{"compound": "gallium(III) antimonide-I", "system": "O dopant on a Sb site, charge +1, C3v symmetry", "method": "PBEsol at r²SCAN's lattice", "mean distance from O to 3 Ga neighbours (for the defect's O, 64-site cell, one k-point) [Å]": 2.021}